DFT results

| crystal | space group | functional | result |
|---|---|---|---|
| CoNbPtV | Pmmm, orthorhombic | r2SCAN meta-GGA | per-atom electron population of the occupied Nb(4d) states 4.4; mean energy of the filled niobium 4d states measured from the Fermi level -2.73 eV; per-atom electron population of the occupied V(3d) states 3.9; mean energy of the filled vanadium 3d states measured from the Fermi level -1.84 eV; per-atom electron population of the occupied Co(3d) states 7.8; mean energy of the filled cobalt 3d states measured from the Fermi level -2.12 eV |
| C13H6O4S5 | Cm, monoclinic | r2SCAN+rVV10 | per-atom electron population of the occupied S(3p) states 3.8; sulfur 3p band centre (filled states only, valence band top at zero) -3.47 eV |
| Sr3In4Sn4 | Immm | r2SCAN meta-GGA | per-atom electron population of the occupied In(5s) states 1.4; mean energy of the filled indium 5s states measured from the Fermi level -5.14 eV; per-atom electron population of the occupied In(5p) states 2.0; mean energy of the filled indium 5p states measured from the Fermi level -3.40 eV; per-atom electron population of the occupied Sn(5s) states 1.5; mean energy of the filled tin 5s states measured from the Fermi level -7.22 eV |
| CaSe3Sr2 | Immm, orthorhombic | r2SCAN+rVV10 | per-atom electron population of the occupied Se(4p) states 5.5; selenium 4p band centre (filled states only, valence band top at zero) -1.30 eV |
| La2Pd4Sb3Zn | P-4m2, tetragonal | r2SCAN meta-GGA | per-atom electron population of the occupied Zn(3d) states 10; mean energy of the filled zinc 3d states measured from the Fermi level -7.43 eV; per-atom electron population of the occupied Sb(5s) states 1.5; mean energy of the filled antimony 5s states measured from the Fermi level -10.13 eV; per-atom electron population of the occupied Sb(5p) states 3.6; mean energy of the filled antimony 5p states measured from the Fermi level -3.47 eV |
| Ba3Al(BO3)3 | R-3 | r2SCAN meta-GGA | per-atom electron population of the occupied O(2p) states 5.1; oxygen 2p band centre (filled states only, valence band top at zero) -2.49 eV |
| CuPtY2 | Pmn21, orthorhombic | r2SCAN meta-GGA | per-atom electron population of the occupied Y(4d) states 2.1; mean energy of the filled yttrium 4d states measured from the Fermi level -2.29 eV; per-atom electron population of the occupied Pt(5d) states 9.0; mean energy of the filled platinum 5d states measured from the Fermi level -3.65 eV; per-atom electron population of the occupied Cu(3d) states 9.7; mean energy of the filled copper 3d states measured from the Fermi level -3.23 eV |
| Rh5Ta4 | I4/mmm, tetragonal | r2SCAN meta-GGA | per-atom electron population of the occupied Ta(5d) states 3.8; mean energy of the filled tantalum 5d states measured from the Fermi level -3.13 eV; per-atom electron population of the occupied Rh(4d) states 8.2; mean energy of the filled rhodium 4d states measured from the Fermi level -3.52 eV |
| Pt9ScV2 | P4/mmm, tetragonal | r2SCAN meta-GGA | per-atom electron population of the occupied Sc(3d) states 1.8; mean energy of the filled scandium 3d states measured from the Fermi level -3.32 eV; per-atom electron population of the occupied V(3d) states 3.7; mean energy of the filled vanadium 3d states measured from the Fermi level -2.20 eV; per-atom electron population of the occupied Pt(5d) states 8.9; mean energy of the filled platinum 5d states measured from the Fermi level -3.73 eV |
| NiSeTe2Y4 | P2/m, monoclinic | r2SCAN+rVV10 | per-atom electron population of the occupied Y(4d) states 2.1; mean energy of the filled yttrium 4d states measured from the Fermi level -2.64 eV; per-atom electron population of the occupied Ni(3d) states 8.8; mean energy of the filled nickel 3d states measured from the Fermi level -1.95 eV; per-atom electron population of the occupied Te(5s) states 1.6; mean energy of the filled tellurium 5s states measured from the Fermi level -12.19 eV |
| CoSn | C2/m, monoclinic | r2SCAN meta-GGA | per-atom electron population of the occupied Co(3d) states 8.0; mean energy of the filled cobalt 3d states measured from the Fermi level -2.00 eV; per-atom electron population of the occupied Sn(5s) states 1.4; mean energy of the filled tin 5s states measured from the Fermi level -7.91 eV; per-atom electron population of the occupied Sn(5p) states 2.8; mean energy of the filled tin 5p states measured from the Fermi level -3.82 eV |
| C16H12FeN8 | C2/c, monoclinic | r2SCAN+rVV10 | per-atom electron population of the occupied Fe(3d) states 6.5; iron 3d band centre (filled states only, valence band top at zero) -1.17 eV; per-atom electron population of the occupied C(2p) states 2.5; carbon 2p band centre (filled states only, valence band top at zero) -5.87 eV; per-atom electron population of the occupied N(2p) states 3.4; nitrogen 2p band centre (filled states only, valence band top at zero) -5.14 eV |